Calculated properties

formula	space group	system	method	remark	result
In2GaPSb2	P3m1	on the lattice of In2GaAsSb2	PBE0-1/3+SOC	doubtful: a control may not isolate what it is meant to, or may not be quite as described	calculated VBM–CBM gap 0.54 eV
InGa2Sb3	C2/m	-	PET-OMAD-S (machine-learned potential)	-	θ_D^el 200.4 K
MgCdSe2	R3m	-	PET-OMat-S (machine-learned potential)	-	mean atomic volume 28.4 A^3/atom
CaPt3Si	I4mm	-	r2SCAN+SOC	-	mean atomic volume 17.7 A^3/atom
L12 Pt3Ag	Pm-3m	-	DFT-PBEsol	without LO-TO splitting	top zone-centre optical mode 205 cm-1
Nd2CuO4-type La2PdO4	-	-	DFT-PBEsol	-	density of states within about 0.2 eV of the Fermi energy 0.491 states/eV per atom
TiAuZn2	F-43m	-	LAK	-	density of states within about 0.2 eV of the Fermi energy 0.479 states/eV per atom; average Fermi velocity 4.229 10⁵ m/s
AlB2P2As	Imm2	-	DFT-PBEsol	-	lowest zone-center optical phonon frequency (negative if imaginary) 107.1 cm-1
Au2MgZnAs2	P-4m2	-	GAM	doubtful: it relaxed to a cell whose proportions differ from the given one's by over 8%	ΔE_f 0.17 eV atom⁻¹
Ti4WRu	P4/mmm	-	DFT-HSE06	-	calculated VBM–CBM gap 0.00 eV
TiCu7	Fm-3m	on the lattice of TiIr7	DFT-r2SCAN	-	mean distance to the closest neighbouring atom 2.720 Å; ⟨d⟩ from the Cu site to its 12 NNs 2.720 Å
Cs2CaMgAs2	P-4m2	-	DFT-HSE06	-	calculated smallest direct gap 1.965 eV; G_VRH 13.58 GPa; Hill-averaged Young's modulus 33.48 GPa; elastic tensor component C11 49.28 GPa; elastic tensor component C12 11.64 GPa; elastic tensor component C13 12.28 GPa